Simulation summary

With RPBE-D3//r2SCAN+rVV10, we obtain for GeH<sub>4</sub> on free-standing monolayer MoS<sub>2</sub> with 1/16 of the top-layer S atoms removed (associative (non-dissociative) adsorption at 0.72 nm⁻²) (remark: not checked against measurements) an E<sub>ads</sub> (negative for stable adsorption) of -0.27 eV.

Calculations on the reaction Ru(tmm)(CO)3 → C7H5O3Ru* + H* (by C-H scission; Ru(tmm)(CO)3 = tricarbonyl(trimethylenemethane)ruthenium) at a full inhibitor layer of butylphosphonic acid (bound by BuPO3H2 → PC4H10O3* + ½ H2; 5.4 per nm²) on pristine W(110) (1.48 nm² supercell, gas pressure 10 Pa) with transition-state theory on rev-vdW-DF2//r2SCAN+rVV10 (remark: not checked against measurements; from a constrained structure, not a true saddle; the inhibitors move aside, over an unknown barrier; with estimated vibrations) yield an Arrhenius activation energy referenced to the adsorbed state at 250 °C of 4.94 eV, a log10(k/s⁻¹) from the adsorbed state at 250 °C of -37.2 and a log10 of the reaction probability per surface collision at 250 °C of -52.4.

Calculations on Mo interstitial in a-SiBCN with 8% H (charge q = +1, average of all cells) with r2SCAN (remark: not checked against measurements; the glass is a bond-switching model; an electronic state is unsure; the guest binds to a flaw of the glass in some cells; may be too low, as a lower state was found; a lower path may be missing) yield an E<sub>m</sub> (10 Å, from lowest-energy site) of 3.98 eV.

With ωB97M-V//ωB97X-D3(BJ), we obtain for gaseous PH2(SMe) (name: (methanethiolato)phosphine) (remark: the ion is at best metastable) a P(3p) character of the attached electron's orbital at the anion's equilibrium geometry of 55 %, a S(3p) character of the attached electron's orbital at the anion's equilibrium geometry of 37 %, a fraction of the relaxed anion's excess-electron orbital outside the occupied free-atom shells of 4 % and an RMS radius of the excess-electron orbital in the relaxed anion of 2.3 Å.

Calculations on a free-standing (111) film of 4 cation layers cut from polar orthorhombic (Pca21) HfO2 (polar axis c, with 4 H2O taken up on each face and 1 × (H⁺ taken off on the positive face and H⁺ added on the negative face) per 45 Å² cell) with r2SCAN+rVV10 (remark: not checked against measurements; some molecules are loosely bound and turn easily; sensitive to the arrangement of H; the k-mesh can miss a band edge) yield an ionization potential (IP) on the positive-polarization side of 6.16 eV and a VBM depth below the vacuum level of the negative polar face of 5.22 eV.

With r2SCAN on HSE06 geometries, we obtain for the Al-N pair (Al<sub>Ga</sub>–N<sub>i</sub>) in GaN (q = +1, S = 1, approx. Cs point group) (remark: such values missed their lab check; not corrected for spin contamination; values under 150 MHz may be the supercell's) a ZFS parameter D (spin-spin only) of 18147 MHz and a magnitude of the spin-spin contribution to the fine-structure parameter E of 9 MHz.

Calculations on the gas-phase dissociative electron attachment e⁻ + GaMe2(StBu) → GaMe2⁻ + StBu with PBE0-D3(BJ)//ωB97X-D3(BJ) (remark: not checked against measurements) yield a 0 K thermochemical threshold energy of 2.67 eV.

With harmonic transition-state theory on rev-vdW-DF2, we obtain for the reaction cyclo[C(CH2CH3)(O)CHCHCHCHCH]* → PhEt* + O* on Mo(110) (PhEt: ethylbenzene) (remark: this method missed its lab check on barriers) a lg(k<sub>fwd</sub>/s⁻¹) at 200 °C of 12.1, a lg(k<sub>fwd</sub>/s⁻¹) at 300 °C of 12.3, a lg(k<sub>fwd</sub>/s⁻¹) at 400 °C of 12.4 and a log10 of the backward rate constant in site⁻¹ s⁻¹ at 300 °C and unit coverages of -4.6.

With rev-vdW-DF2//r2SCAN+rVV10, we obtain for the etch step (*O)Si(OH)3 + HF(g) → *OH + SiF(OH)3(g) (HF breaking the last Si-O back bond; once the site has reacted with 2 H2O) on α-cristobalite SiO2(101) with 4.9 single silanols per nm² (1.63 nm² cell) (remark: not checked against measurements) an energy of adsorption before reaction (negative = favourable) of -0.71 eV, a ΣE(isolated products) − ΣE(isolated reactants) of 0.31 eV, a reaction energy E<sub>rxn</sub> (separated reactants to separated products, best of the sites sampled) of 0.21 eV, a relative energy of the adsorbed product state (separated reactants = 0) of -0.82 eV and an E<sub>des</sub> of the gaseous product of 1.14 eV.

Calculations on magnesium and tantalum co-doped AlN, rocksalt phase, at 16.7% and 8.33% of the cation sites, respectively (unstressed, disorder represented by a single Al<sub>36</sub>Mg<sub>8</sub>Ta<sub>4</sub>N<sub>48</sub> quasirandom cell) with LDA (remark: not checked against measurements) yield a unit-cell edge length a of 4.100 Å.

With HSE06 on r2SCAN geometries, we obtain for an O atom (bonded to 2 In and 1 Ga; 3.56 Å from the defect) at an O vacancy holding one H (charge +1; as H on metal; the missing O was bonded to 2 In and 1 Ga; nearest metals In at 2.0 Å, In at 2.2 Å, Ga at 2.9 Å, In at 3.3 Å and In at 3.9 Å) in amorphous InGaZnO_x (In/Ga/Zn molar ratio 4/1/1) (remark: such values missed their lab check; a learned potential made the glass; includes a lasting rearrangement of the glass) a C_Q(¹⁷O) of 4.95 MHz.

Calculations on a Zn atom (bonded to 4 O; 3.18 Å from the defect) at interstitial H (charge -1; as a hydroxyl; nearest metals In at 2.5 Å, In at 2.6 Å, Zn at 2.6 Å, Zn at 2.7 Å and In at 2.9 Å) in amorphous InGaZnO_x (In/Ga/Zn molar ratio 5/1/6) with r2SCAN (remark: not checked against measurements; a learned potential made the glass; it may ionize in a larger cell; metals trap two of the electrons, and in HSE06 such forms are almost never as stable as charge +1; includes a lasting rearrangement of the glass; without the cell's charged background, about 0.2 eV higher per unit of positive charge; with the core hole its sign may differ) yield an initial-state Zn 1s core-level binding energy shift relative to the Zn average in the defect-free film of -0.02 eV and an initial-state zinc 1s core-electron binding energy minus that of the same atom without the defect of -0.24 eV.

Calculations on gaseous AuCl(PF3)⁺ (doublet, cation of: chloro(trifluorophosphine)gold) with ωB97X-D3(BJ) yield a distance between Au and Cl of 2.294 Å, a distance between Au and P of 2.265 Å and a chlorine–gold–phosphorus angle of 178 deg.

With r2SCAN + T-matrix and Boltzmann transport, we obtain for Cu in an interstitial position in AlAs (1×10²⁰ cm⁻³ of defects in the +1 charge state, neglecting phonon-carrier scattering) (remark: this method missed its lab check on dopants that give free carriers; the defect's scattering is probably a little low) a mean phonon-defect scattering rate τ⁻¹ at 0.5 THz from the force-constant perturbation V<sub>K</sub> alone of 0.0037 ns⁻¹, a mean phonon-defect scattering rate τ⁻¹ at 1 THz from the force-constant perturbation V<sub>K</sub> alone of 0.078 ns⁻¹, a mean phonon-defect scattering rate τ⁻¹ at 1.5 THz from the force-constant perturbation V<sub>K</sub> alone of 0.71 ns⁻¹, a mean phonon-defect scattering rate τ⁻¹ at 2 THz from the force-constant perturbation V<sub>K</sub> alone of 10 ns⁻¹, a mean phonon-defect scattering rate τ⁻¹ at 3 THz from the force-constant perturbation V<sub>K</sub> alone of 55 ns⁻¹ and a mean phonon-defect scattering rate τ⁻¹ at 4 THz from the force-constant perturbation V<sub>K</sub> alone of 33 ns⁻¹.

With r2SCAN-D4//ωB97X-D3(BJ), we obtain for the gas-phase dissociative ionization e⁻ + HfBr(NMe2)2 → Hf(NMe2)2⁺ + Br + 2 e⁻ (remark: not checked against measurements) a 0 K thermochemical threshold energy of 10.39 eV.

Calculations on an O atom (bonded to 2 In and 2 Zn at 1.94 to 2.22 Å) in amorphous InGaZnO_x (In/Ga/Zn molar ratio 2/1/2) (sample 2, generated by quenching, no defect introduced) with HSE06 on r2SCAN geometries (remark: such values missed their lab check; a learned potential made the glass) yield a C_Q(¹⁷O) of -3.80 MHz.